Crystal; System; Method; Remark; Migration barrier into a neighboring Ta vacancy [eV]
W atom occupying an Ta site in amorphous Ru50Ta50; mean of the per-site values; r2SCAN; "not checked against measurements; a learned potential made the glass; only 2 sites gave a value; sites were chosen for an easy hop of the host's atom"; 1.34
Ag atom occupying an Ta site in amorphous TaC; mean of the per-site values; r2SCAN; "not checked against measurements; a learned potential made the glass; other atoms move most in some hops; some hops don't start from their lowest state; only 2 sites gave a value; sites were chosen for an easy hop of the host's atom"; 0.45